Simulation summary

- non-crystalline In-Ga oxide of metal composition In:Ga = 1:5, O atom (bonded to 1 In and 2 Ga; 3.69 Å from the defect) at interstitial H (charge -1; as a hydroxyl; nearest metals Ga at 2.3 Å, Ga at 2.8 Å, Ga at 2.8 Å, Ga at 2.8 Å and Ga at 3.2 Å): HSE06 on r2SCAN geometries (remark: such values missed their lab check; a learned potential made the glass; the structure isn't a minimum in HSE06; metals trap two of the electrons, and in HSE06 such forms are almost never as stable as charge +1) ¹⁷O quadrupole coupling constant (C_Q) 4.96 MHz
- SiH3 adsorbed on Si-terminated tetragonal WSi2(112) precovered with 12.9 O per nm², 1.24 nm² cell: optB88-vdW//rev-vdW-DF2 (remark: the same calculation in rev-vdW-DF2 missed its lab check on clean surfaces; the surface itself rearranges; may include a further rebuilding of the surface) E_form using SiH4 gas and H2 gas as references -0.34 eV
- Sr+Ti co-substituted GaN in the zinc blende structure (cation site fractions: Sr 25%, Ti 25%), cell and ions relaxed to zero stress, single Ga24Sr12Ti12N48 SQS cell: r²SCAN (remark: not checked against measurements) cell length a 4.789 Å
- 4H-SiC (P63mc), C on Si's site next to interstitial C, 4H polytype, charge -1, spin 1/2, on the quasi-cubic site of Si, about Cs symmetry, nucleus: C with 1 C at 1.58 Å and 3 Si at 1.84 to 1.94 Å, 2.4 Å from the atom with the most spin, mean of 2 alike: HSE smallest-magnitude principal component of the carbon-13 HFC tensor 41.1 MHz, principal ¹³C hyperfine coupling constant of intermediate magnitude 41.7 MHz, ¹³C hyperfine principal value Azz (largest in magnitude) 53.3 MHz, part of the ¹³C hyperfine constant a_iso due to core-electron spin polarization -3.19 MHz
- H-saturated Si(100)-2×1 (two H per dimer, one on each Si), band of the rock of CH3 bonded to N (the highest in wavenumber of 3 such; 2 modes per cell) at the reacting site after the step Si-H* + HfCp(NMe2)3 → Si-Hf(C5H5)(NMe2)2* + HNMe2, slab model with a cell area of 1.2 nm²: r2SCAN+rVV10 (remark: not checked against measurements; the product may have lower forms) absolute IR intensity A per cell (E-field perpendicular to the surface) 4.3 km/mol
- monoclinic hafnium oxide (P2_1/c), (Sr_Hf + H_i) complex, lowest-energy configuration for each charge state: r²SCAN (remark: the pair may not be bound; not checked against measurements) defect relaxation volume in charge state -3 at EF = E_VBM 19.0 Å³, relaxation volume for q = -3, EF at the CBM 16.4 Å³, ∂E^f/∂ε_biax, (001) plane, tensile ε > 0, q = -3, EF = VBM -300 meV/%, formation energy strain slope, uniaxial tension ∥ [100], q = -3, EF − E_VBM = 0 -192 meV/%
- non-crystalline In–Ga–Zn oxide with [In]:[Ga]:[Zn] = 2:1:1, In atom (bonded to 6 O; 3.78 Å from the defect) at an O vacancy with one H 2.6 Å away (charge -1; as H on metal; the missing O was bonded to 3 In; the metals nearest to the vacant site are In at 1.7 Å, In at 1.8 Å, In at 2.3 Å, In at 3.1 Å and Ga at 3.4 Å): r²SCAN (remark: not checked against measurements; a learned potential made the glass; it may ionize in a larger cell; metals trap two of the electrons, and in HSE06 such forms are almost never as stable as charge +1; without the cell's charged background, about 0.2 eV higher per unit of positive charge; with the core hole its sign may differ) initial-state In 1s core-level binding energy shift relative to the In average in the defect-free film 0.29 eV, initial-state contribution to the In 1s binding energy shift, referenced to the same atom with no defect present -0.09 eV
- hydroxylated (0001) surface of α-Al2O3 with a bridging OH density of 15.3 nm⁻², C atom (in a molecule with no bond to the surface; bonded to O and Co; one of 2 alike) of intact adsorbed CoCp(CO)2, coverage = 0.73/nm2: HSE06 ΔSCF on r2SCAN+rVV10 geometries (remark: not checked against measurements; less sure, as electrons probably drifted into a level that the hole pulls down) core-level C 1s binding-energy shift (relative to C bonded to O and Co in gaseous CoCp(CO)2) -0.72 eV
- Y2O3(111) (bixbyite, Ia-3, fluorinated surface, 3.1 F/nm²), reaction Y* + 3 F* + HI(g) → Y vacancy + YF2I(g) + HF(g) at a top Y atom (originally bonded to 3 O and 3 F), in-plane supercell area: 1.94 nm2: HSE06-D3(BJ)//r2SCAN+rVV10 (remark: r2SCAN+rVV10 missed its lab check on which materials etch) total reaction energy per atom removed 8.47 eV
- non-crystalline In–Ga–Zn oxide with [In]:[Ga]:[Zn] = 1:3:6, O atom (bonded to 2 Ga and 1 Zn; 2.49 Å from the defect) at an O vacancy (charge +2; the missing O was bonded to 2 Ga and 1 Zn; nearest metals Ga at 1.6 Å, Ga at 2.0 Å, Zn at 2.4 Å, Ga at 3.3 Å and Zn at 3.3 Å): LAK on r2SCAN geometries (remark: such values missed their lab check; a learned potential made the glass; includes a lasting rearrangement of the glass) ¹⁷O quadrupole coupling constant (C_Q) 4.51 MHz
- c-boron nitride, B_N, M_tot = 2 μ_B at q = 0, M_tot = 1 μ_B at q = -1: HSE06 + one-dimensional multiphonon theory (remark: the spin is unsure; from an extrapolated curve; other routes probably dominate; such values missed their lab check badly, and real capture can be far faster) σp(T = 300 K) for direct multiphonon capture of a hole at a defect of charge -1 3.5e-18 cm², σp(T = 150 K) for direct multiphonon capture of a hole at a defect of charge -1 6.5e-18 cm², σp(T = 450 K) for direct multiphonon capture of a hole at a defect of charge -1 3.2e-18 cm², hole capture coefficient Cp at 300 K by direct multiphonon capture, initial charge state -1 4.1e-11 cm³/s, local Arrhenius activation energy of the cross-section for capturing a hole at charge -1, near 300 K -0.02 eV
- hydroxylated wurtzite ZnO(0001) (5.6 bridging OH/nm²), surface O atom (bonded to Zn, and to Zn of the adsorbate; accepting an H bond from O; 0.7 Å above the adsorbate-free surface's top heavy atom) beside the adsorbed product of the step O-ZnEt* + H2O2 → O-Zn(OEt)* + H2O (earlier: ZnEt2 binds at O-H and loses Et as C2H6), coverage = 0.92/nm2: r2SCAN ΔSCF on r2SCAN+rVV10 geometries (remark: its lab check passed, but had no case like this; the slab has an unscreened polarization field; the product may have lower forms) screening component of the substrate-referenced oxygen 1s binding-energy shift 0.03 eV
- tetragonal ordered AlSb0.5As0.5 (P-4m2), B_i, atomically ordered alloy: DD-RSH-CAM (remark: a lower state may be missing; this method missed its lab check) highest stable charge state 1 e, lowest stable charge state q -1 e
- W(110)/monoclinic HfO2(010)/W(110) with an excess of 5.6 O atoms nm⁻², W atom (bonded to 10 W at 2.57 to 3.20 Å and 2 Hf at 3.22 to 3.56 Å; 2.0 Å from the defect's centre; in the electrode's outer plane) at an O vacancy (1.9 Å into the monoclinic HfO2(010) from the electrode's outer plane) in a stack: LAK ΔSCF on r2SCAN geometries (remark: atoms' shifts narrowly missed their lab check; one small model of the interface) Fermi-level-referenced W 4f7/2 binding energy (calibrated with one measured line) 30.65 eV, W 4f XPS chemical shift from the mean line of the electrode interior in the defect-free stack -0.51 eV
- tetragonal NbAl3 (niobium trialuminide) (I4/mmm), one B atom captured by the Nb monovacancy, B neighbouring 4 Al and 1 Nb, vacancy creation included, B dissolved from rhombohedral α-B, Nb removed to its elemental phase: RPBE on rescaled r2SCAN geometries (remark: not checked against measurements; a site further from the vacancy may bind it more) energy of solution ΔE_sol (ZPE not included) 4.15 eV
- reaction Sc(Me-amd)3(g) + 3 SiH2I2(g) → ScSi(s) + 2 SiHI3(g) + 4 C2H2(g) + 4 HCN(g) + 19/2 H2(g) + N2(g), Me-amd: N,N'-dimethylacetamidinate: ωB97M(2) with measured sublimation enthalpies and rev-vdW-DF2's formation energy of the solid (remark: the same calculation in ωB97M-V missed its lab check) ΔH_298K for the reaction 17.20 eV
- free-standing 6-cation-layer (0001) slab of hexagonal P-3m1 La2O3, 2×2 surface cell of 53 Å² with 1 Sc on La sites in the outermost cation layer, unterminated, Miller indices referred to a 3.9 × 3.9 × 6.1 Å cell: r2SCAN+rVV10 (remark: not checked against measurements; includes a lasting rearrangement of the host) solution energy (taking up bixbyite Sc2O3 and giving off hexagonal La2O3) 1.353 eV per Sc, change in vacuum-level offset upon doping (face nearer the dopants minus far face) -1.62 eV
- interstitial H near the interface of SiO2 on the polar faces of GaN, 4.8 Å into the GaN from interface 2, the N face, (000-1), of GaN against SiO2, bonded to 1 N at charge +1, bonded to 3 Ga at charge -1: HSE (remark: one site in one model; this method missed its lab check; includes rebonding) mass-weighted structural difference between the equilibrium geometries in charge states +1 and -1 8.7 amu^½ Å
- non-crystalline In–Ga–Zn oxide with [In]:[Ga]:[Zn] = 1:3:2, Ga atom (bonded to 3 O and 1 H; to 4 O without the defect; 1.45 Å from the defect) at an O vacancy holding one H (charge -1; as H on metal; the missing O was bonded to 2 Ga and 1 Zn; nearest metals Ga at 1.5 Å, Ga at 1.6 Å, Zn at 2.0 Å, Ga at 3.5 Å and Zn at 3.5 Å): r²SCAN (remark: not checked against measurements; a learned potential made the glass; metals trap two of the electrons, and in HSE06 such forms are almost never as stable as charge +1; without the cell's charged background, about 0.2 eV higher per unit of positive charge; with the core hole its sign may differ) initial-state Ga 1s core-level binding energy shift relative to the Ga average in the defect-free film 0.01 eV, initial-state contribution to the Ga 1s binding energy shift, referenced to the same atom with no defect present 0.07 eV
- InMe3 adsorbed on GaAs(100)-(2×2), ending in As dimers with one H each, molecular adsorption, coverage 0.78 nm⁻²: r2SCAN+rVV10 (remark: at best metastable, as a reacted form is lower in r2SCAN+rVV10) E_def(surface) 0.05 eV, energy cost of distorting the adsorbate from its free geometry to its adsorbed geometry 0.09 eV, adsorbate-slab interaction energy, excluding deformation energies -1.01 eV, dispersion component of the adsorption energy from the nonlocal correlation functional -0.37 eV
- cubic Mo (molybdenum) (Im-3m), brittle cleavage along a (100) sheet of Ti solutes occupying Mo lattice sites, Ti coverage 2.52 atoms nm⁻² or 1 per 4 primitive 1×1 cells, no net cell charge, cleavage through a 1.58 Å interlayer gap: r²SCAN (remark: r2SCAN probably overstates the clean faces' magnetism) tensile stress across the cleavage plane when rigidly opened by 2.2 Å 11.9 GPa
- ferroelectric Pca2_1 HfO2(001) film sandwiched between Mo(110) electrodes under short-circuit conditions, 8 cation planes thick, bcc Mo strained to fit the film, abrupt single-domain model, polarization counted from cubic fluorite, with 1 O removed for each outermost cation at its top interface, polarized toward the top interface, planes counted from the interface that the polarization points away from: r2SCAN+rVV10 (remark: not checked against measurements) out-of-plane polar displacement of cations relative to anions in cation layer 2 0.22 Å, out-of-plane polar displacement of cations relative to anions in cation layer 3 0.24 Å, out-of-plane polar displacement of cations relative to anions in cation layer 4 0.24 Å, out-of-plane polar displacement of cations relative to anions in cation layer 5 0.24 Å, out-of-plane polar displacement of cations relative to anions in cation layer 6 0.23 Å, out-of-plane polar displacement of cations relative to anions in cation layer 7 0.22 Å
- zinc blende Si0.5Ge0.5 (F-43m), Ag_Si, ordered-alloy cell, N↑ − N↓ equivalent to 1 μB with defect charge 0 and 2 μB with defect charge -1: DD-r2SCAN (remark: the spin is unsure) generalised configuration coordinate offset ΔQ between the 0 and -1 charge states 1.80 amu^½ Å, maximum atomic displacement between charge states 0 and -1 0.08 Å
- equilibrium in water between reactants [Ge(H3SiO4)(OH)4]⁻ + H4SiO4 and products [Ge(H3SiO4)2(OH)3]⁻ + H2O, ligand, in any protonation state: silicate: PBE0-D3(BJ)/SMD//B3LYP-D4 with no outer waters (remark: not checked against measurements, and ωB97M-V/SMD's mean absolute error on binding constants is 9.3 log units) logarithm of the equilibrium constant (log_10 K) at 25 °C 1.2